Computed values

Task: estimate the DFT-PBEsol result for Zr on Ru's site at the prismatic ⟨a⟩ edge dislocation in Ru (space group P63/mmc) (Burgers vector 1/3⟨11-20⟩, line along [0001], glide plane (1-100), one defect per 8.5 Å of line).
Answer: nearest-neighbor distance of Zr at the dislocation core 2.7 Å, Löwdin atomic charge of Zr at the dislocation core 0.17 e, core-centre distance of the minimum-energy site 1.7 Å and excess Voronoi cell volume at its preferred segregation site in the solute-free core 21.2 %

Task: estimate the DFT-r2SCAN result for Zr on Al's site at the top of the slip by 1/6[11-2] on (111) in Al (space group Fm-3m).
Answer: dNN(Zr), site closest to fault plane 2.811 Å, shortest interatomic distance to Zr at a site far from the fault 2.865 Å and relaxation volume at a bulk-like site far from the fault plane 9.2 Å³